Computed values

crystal, space group, theory, electron effective mass [electron masses]
ZnMnCa2Sb2F2, "P-4m2, No. 115", r2SCAN meta-GGA, 2.28
PbSi5O12, "C2/m, No. 12", r2SCAN meta-GGA, 0.50
InGa3O6, R3, r2SCAN meta-GGA, 0.24
GaZnGeP3, "Cm, No. 8", r2SCAN meta-GGA, 0.24